Rb2K2O(NO2)2 [Immm] by r²SCAN -> energy separation ΔE to the next valence band 0.16 eV
PrPmO2S [P3m1] by r²SCAN -> energy separation ΔE to the next valence band 0.00 eV
C6H14N8NiO2 [P21/c] by r²SCAN+rVV10 -> energy separation ΔE to the next valence band 0.00 eV
C10H22O2 [P21/c] by r²SCAN+rVV10 -> energy separation ΔE to the next valence band 0.00 eV
Fr2ZnFe(CN)6 [Fm-3m] by r²SCAN -> energy separation ΔE to the next valence band 0.00 eV
magnesium cadmium fluoride (MgCd2F6) [P42/mnm] by r²SCAN -> energy separation ΔE to the next valence band 0.00 eV
barium aluminum phosphide (Ba3AlP3) [Pnma] by r²SCAN+rVV10 -> energy separation ΔE to the next valence band 0.00 eV
SrB12H12 (strontium dodecahydro-closo-dodecaborate) [P31c] by r²SCAN -> energy separation ΔE to the next valence band 0.00 eV
NbOCl3 [P-421m] by r²SCAN+rVV10 -> energy separation ΔE to the next valence band 0.00 eV
CaGaF5 [C2/c] by r²SCAN -> energy separation ΔE to the next valence band 0.00 eV
C8H6Br2O2 [P21/c] by r²SCAN+rVV10 -> energy separation ΔE to the next valence band 0.00 eV
Tl2Sn(PO4)2 [P-3] by r²SCAN -> energy separation ΔE to the next valence band 0.00 eV